DFT results

At the rev-vdW-DF2 level, monoclinic ordered Ba₁.₅Sr₀.₅HfS₄ in No. 5 shows a volume per atom of 30 Å^3/atom. At the r²SCAN level, orthorhombic ordered Cs₀.₅Rb₀.₅NaTiO₃ in No. 38 (+1.2% uniaxial strain along [100]) shows a volume per atom of 15 Å^3/atom.